{"formula": "hydroxylated anatase TiO₂(001) at a terminal OH coverage of 4.7 nm⁻²", "case": "surface Ti atom (bonded to 6 O; 1.5 Å below the adsorbate-free surface's top heavy atom) beside intact adsorbed Hf(NMe2)4, θ = 0.78 nm⁻²", "xc": "r2SCAN ΔSCF on r2SCAN+rVV10 geometries", "remark": "its lab check passed, but had no case like this; the real surface's full reconstruction is left out; at best metastable, as a reacted form is lower; less sure, as electrons probably drifted into a level that the hole pulls down; less sure for a transition metal in a compound", "Ti 2p3/2 BE shift from the substrate signal [eV]": -0.30, "final-state contribution to the Ti 2p3/2 core-level shift relative to the substrate peak [eV]": -0.10}
{"formula": "clean (100) surface of TiN", "case": "surface Ti atom (bonded to 5 N, and to Cl of the adsorbate; level with the adsorbate-free surface's top heavy atom; one of 3 alike) beside intact adsorbed InCl3, θ = 0.86 nm⁻²", "xc": "PBEsol ΔSCF on r2SCAN+rVV10 geometries", "remark": "its lab check passed, but had no case like this; partly dissociated, with a bond stretched by over 18%", "Ti 2p3/2 BE shift from the substrate signal [eV]": 0.32}